Simulation summary

- monoclinic La$_2$Si$_3$O$_9$ (C2/m): r²SCAN shifted to the HSE06 gap long-wavelength refractive index 1.85, high-frequency relative permittivity 3.43, real refractive index (589 nm) 1.87, static electronic birefringence 0.052, birefringence (λ = 589 nm) 0.055, Abbe number 61